Calculated properties

Calculations on one He atom in low-density a-SiO$_{2}$ (single-cell bottleneck, center-to-nearest-atom distance 3.31 Å in the pristine glass, closest approach 3.30 Å between He and O) with rev-vdW-DF2 on r2SCAN+rVV10 geometries (remark: not checked against measurements; the glass is a bond-switching model; the top is approximate, as no saddle converged) yield an activation energy of permeability (peak of the lowest-barrier path across the glass, gas-phase reference) of -0.03 eV and an activation energy for diffusion, from the most stable site to the top of the easiest path through the glass of 0.02 eV.